Computed values

Ba8Br4NP3 (R-3m, #166)
functional: r2SCAN+rVV10
mean atomic volume: 35 A^3/atom

LaMgZr2 (P4mm, #99)
functional: r²SCAN
mean atomic volume: 26 A^3/atom

PdPt5Te12 (C2/m)
functional: r2SCAN+rVV10
mean atomic volume: 26 A^3/atom

CuFe3Zr8 (C222, #21)
functional: r²SCAN
mean atomic volume: 19 A^3/atom